DFT results

Mg₂NiCu [Fm3̄m, No. 225], (110) slab, 6.5 Å film by r2SCAN → surface formation energy 1.24 J m-2
hcp Sn, (0001) slab, 10.6 Å film by PET-OMAD-S (machine-learned potential) → surface formation energy 0.34 J m-2; vs observed: Sn (I41/amd): mean surface energy 0.68 J/m² (solid at melting point)
Pt₂Te [P6₃/mmc, No. 194], (112̄0) slab, 7.8 Å film by r2SCAN+SOC (remark: doubtful: it includes the strain energy of another functional's geometry) → surface formation energy 1.09 J m-2
NiZrGeAs [P4/nmm, No. 129], (100) slab, 5.6 Å film by r2SCAN+rVV10 → surface formation energy 1.97 J m-2
Mo₂PtC [P3̄m1, No. 164], (101̄0) slab, 10.0 Å film by HSE06 (remark: doubtful: it includes the strain energy of another functional's geometry) → surface formation energy 2.20 J m-2
LaBiTe [Pnma, No. 62], (100) slab, 12.0 Å film by MS1 (remark: doubtful: it includes the strain energy of another functional's geometry) → surface formation energy 0.94 J m-2
Zr5In [Cmmm], (100) surface, 6.6 Å film by MACE-MPA-0 (machine-learned potential) → surface formation energy 1.43 J m-2
CaV3O8 [C2/m], (110) surface, 9.3 Å film by PBEsol → surface formation energy 1.02 J m-2